BEEF-vdW gives Hg2MnTcF12 (C2/m) (remark: doubtful: it includes the strain energy of another functional's geometry) an energy of mixing from HgTcF6 and HgMnF6 in the C2/m structure of 13.61 meV/atom.